Mg$_2$Pt$_2$Ga$_3$ [#12]
functional: DFT-r2SCAN
heat of formation: -0.7 eV atom⁻¹

BaNiC2O6 [R-3m]
functional: DFT-HSE06
remark: not the ground state; doubtful: it includes the strain energy of another functional's geometry
heat of formation: -1.9 eV atom⁻¹

HfTi$_3$Si$_2$C$_6$ [#156]
functional: vdW-DF-cx
remark: doubtful: it includes the strain energy of another functional's geometry
heat of formation: -0.1 eV atom⁻¹

TiNiGeSi [#31]
functional: MACE-MPA-0 (machine-learned potential)
heat of formation: -0.4 eV atom⁻¹

Ta$_5$AgIn$_4$ [#123]
functional: PET-OMat-S (machine-learned potential)
heat of formation: 0.3 eV atom⁻¹

WMo$_3$S$_4$Te$_4$ [#187]
functional: r2SCAN+D3(BJ)
heat of formation: -0.6 eV atom⁻¹

Ti2Nb3Co5 [P4/mmm]
functional: PET-OMat-S (machine-learned potential)
heat of formation: -0.2 eV atom⁻¹

Cr$_5$Si [#164]
functional: DFT-r2SCAN
remark: doubtful: a missing or small moment may come from starting with too little spin, or none
heat of formation: 0.1 eV atom⁻¹

Hf3ZrRu4 [C2/m]
functional: DFT-PBEsol
heat of formation: -0.7 eV atom⁻¹

LaCoIn$_4$ [#63]
functional: WC
remark: doubtful: it includes the strain energy of another functional's geometry
heat of formation: -0.3 eV atom⁻¹

MnSnSb2O8 [Cmmm]
functional: optB88-vdW
remark: not the ground state; doubtful: it includes the strain energy of another functional's geometry
heat of formation: -1.5 eV atom⁻¹

Al7P4Sb3 [R3]
functional: DFT-PBEsol
heat of formation: -0.3 eV atom⁻¹

KSeO$_4$ [#2]
functional: optB88-vdW
remark: doubtful: it relaxed to a cell whose proportions differ from the given one's by over 8%
heat of formation: -1.0 eV atom⁻¹

Ca$_4$RhSn$_3$ [#25]
functional: DFT-PBEsol
remark: doubtful: it relaxed to a cell whose proportions differ from the given one's by over 8%
heat of formation: -0.6 eV atom⁻¹

KGaOS [#25]
functional: DFT-PBEsol
heat of formation: -1.3 eV atom⁻¹

PdFe$_8$Pt$_3$ [#10]
functional: OFR2
remark: doubtful: it includes the strain energy of another functional's geometry
heat of formation: -0.1 eV atom⁻¹